DFT results

We ran LAK on SrHfPt (#129) and found that its formation energy is -0.8 eV per atom.

We ran r2SCAN+rVV10 on PbHgS2 (#12) and found that its formation energy is -0.4 eV per atom.

When CdIn2SeTe3 (P1) is calculated with LDA, the formation energy is -0.4 eV per atom.

When Ca2Au (#64) is calculated with TPSS (remark: doubtful: it includes the strain energy of another functional's geometry), the formation energy is -0.4 eV per atom.

We ran r2SCAN on NaLi2Tl2Br5 (#8) and found that its formation energy is -1.5 eV per atom.

When Ga3BN4 (Cm) is calculated with PET-OMAD-S (machine-learned potential), the formation energy is -0.6 eV per atom.

When Ti6InGaN2 (#225) is calculated with PBEsol, the formation energy is -1.0 eV per atom.

We ran r2SCAN+SOC on Nb3N (#187) and found that its formation energy is -0.5 eV per atom.

When A15 Ta3Au is calculated with HSE06, the formation energy is 0.0 eV per atom.

We ran LDA on Na4HClBr2 (#10) (remark: doubtful: it includes the strain energy of another functional's geometry) and found that its formation energy is -1.4 eV per atom.

When Cs2InSb (Amm2) is calculated with RPA@r2SCAN, the formation energy is -0.4 eV per atom.

When Ca2Os2Si2C (#12) is calculated with PBEsol, the formation energy is -0.5 eV per atom.

We ran LDA on NbV5N3 (#8) (remark: doubtful: it includes the strain energy of another functional's geometry) and found that its formation energy is -1.2 eV per atom.

We ran r2SCAN on Na2ZnGeS3Te (#8) and found that its formation energy is -0.8 eV per atom.

We ran HSE06 on La3CdAl3Ge2 (P-62m) and found that its formation energy is -0.6 eV per atom.

We ran vdW-DF-cx on barium fluorotitanate (BaTiF6) (#225) and found that its formation energy is -3.8 eV per atom.